Simulation summary

crystal & system & method & remark & defect level (+2/+1) above E_V of silicon [eV] & defect level (+2/0) above E_V of silicon [eV] & defect level (+1/0) above E_V of silicon [eV] \\
\hline
oxygen vacancy (V_O) in the vicinity of the SiO2/Si(111) interface & 0.6 Å from interface 1 in a-SiO2, coordinated by 2 Si & HISS & one site in one model; one charge is only metastable; the same calculation in HSE06 missed its lab check & -0.19 & -0.40 & -0.60 \\